Task: estimate the DFT-r2SCAN result for Pd₂Mn₄Ge₃ (Amm2).
Answer: ΔEf -0.32 eV atom⁻¹

Q: What does optB86b-vdW give for BSF (P3c1)?
A: The ΔEf is -1.53 eV atom⁻¹.

Q: What does DFT-r2SCAN give for Ti4Nb2CdB10S2 (P-6m2)?
A: The ΔEf is -1.02 eV atom⁻¹.

Task: estimate the DFT-HSE06 result for MgKP (P4/nmm).
Answer: ΔEf -0.74 eV atom⁻¹

Q: What does DFT-HSE06 give for AgGePH₃Br₃ (R3m)?
A: The ΔEf is -0.37 eV atom⁻¹.

Task: estimate the r²SCAN+rVV10 result for PtTe (P4/nmm).
Answer: ΔEf -0.13 eV atom⁻¹

Q: What does DFT-r2SCAN give for Ru₂Ta (P3̄m1)?
A: The ΔEf is 0.12 eV atom⁻¹.

Task: estimate the r²SCAN+rVV10 result for Lu₂SeS₂ (Fddd).
Answer: ΔEf -2.26 eV atom⁻¹